With DFT-r2SCAN, we obtain for TlHf₅N₄ (space group No. 166) a volume per atom of 13.7 Å³/atom. With r2SCAN+rVV10, we obtain for an Ag₆AuSn(100) slab (space group No. 25) a γ_surf of 1.07 J m-2. With RPA on RPBE's orbitals, for r2SCAN's lowest face, we obtain for Sr₂AgZn (space group No. 38) a surface energy γ (RPA) of 0.47 J m-2. With a fit to the RPA's screening (on r2SCAN's bands), we obtain for AgPS (space group No. 62) a screening wave vector of 1.27 Å⁻¹. Calculations on a Zr₂Be₁₇(10-11) slab (space group No. 166) with r2SCAN+rVV10 yield an electron work function of 4.47 eV. Calculations on ZrSn₂O₆ (space group No. 136) with DFT-HSE06 yield an n-type Fermi surface complexity factor N_v*K* from HSE06 of 1, a HSE06 electron effective mass along the lightest direction of 0.34 m_0, a HSE06 electron effective mass along the heaviest direction of 0.38 m_0, a HSE06 minimum direct CB1–CB2 splitting near the CBM of 0.44 eV, an assured N_v*K* for electrons (HSE06) of 1 and an assured electron DOS mass m_de calculated with the HSE06 hybrid functional of 0.36 m_0. With DFT-r2SCAN, we obtain for Ba2PBr (space group R-3m) a bulk elastic modulus of 29 GPa. Calculations on RhW23N48 (space group C222) with DFT-r2SCAN (remark: the magnetic order is undecided) yield a magnetic moment per atom of 0.01 Bohr magnetons per atom. Calculations on CuBe2GaTe4 (space group I-42m) with derived from HSE06, and from the study of doping limits (r2SCAN, against HSE06's band edges) yield an energy span from the hole-doping limit to the electron-doping limit of 0.85 eV. Calculations on YTiO₃F (space group No. 12) with DFT-r2SCAN yield a magnetic moment per atom of 0.00 Bohr magnetons per atom. With DFT-r2SCAN, we obtain for ScIrAl₅ (space group No. 123) a magnetic moment per atom of 0.00 Bohr magnetons per atom. With DFT-r2SCAN, we obtain for a Zr₄NbGa₃(411) slab (space group No. 140) an adsorption energy E_ads of H at the r2SCAN level of -1.30 eV, a ΔE_OH* (r2SCAN) of -2.794 eV and an E_ads(H) − E_ads(OH) (r²SCAN) of 1.50 eV. With r2SCAN+DMFT at 600 K with U = 5.8 eV and J = 0.1 eV, paramagnetic, we obtain for SrV₂O₅ (space group No. 59) (u: 5.8, j: 0.1, double counting: following, kelvin: 600) a maximum single-axis long-lived local moment of the paramagnetic phase from DMFT of 0.90 Bohr magnetons and a largest instantaneous local magnetic moment along one axis from DMFT of 1.48 Bohr magnetons. Calculations on Sc₄HfCo₅ (space group No. 123) with DFT-r2SCAN yield a largest local moment of 1.16 Bohr magnetons, a magnetization of 0.13 T, a Fermi-level spin polarization magnitude of 33 % and a lowest energy among non-FM spin configurations, referenced to FM of 9 meV per magnetic atom. Calculations on Y3Ni3Si (space group C2/m) with DFT-r2SCAN yield a volume per atom of 19.1 Å³/atom. With r2SCAN+rVV10, we obtain for (H₃O)₄AgHfF₁₂ (space group No. 2) a bulk elastic modulus of 16 GPa. Calculations on Cs₃(O₂)₂ (space group No. 2) with DFT-HSE06 yield a calculated energy gap of 0.00 eV. With DFT-r2SCAN, we obtain for a Ba₈Sr₇Bi₈In₈ZrO₄₈(2-10) slab (space group No. 1) a γ_surf of 1.06 J m-2. With DFT-r2SCAN, we obtain for Nd₄Cu₂O₇ (space group No. 12) a volume per atom of 14.8 Å³/atom. With r2SCAN+U, we obtain for barium cobalt orthosilicate (space group No. 173) a calculated energy gap of 3.60 eV. Calculations on the (010) surface of Ni5Pd2 (space group Ibam) with DFT-r2SCAN yield an electron work function of 4.68 eV. Calculations on CdGaON (space group No. 29) with DFT-r2SCAN yield a volume per atom of 13.4 Å³/atom. Calculations on olivine LiMgAsO₄ with r2SCAN+rVV10 yield an E_form of -2.23 eV/atom. With r2SCAN+rVV10, we obtain for AgHg₂BSe₄ (space group No. 82) a minimum site-exchange energy of two unlike atoms of 0.01 eV.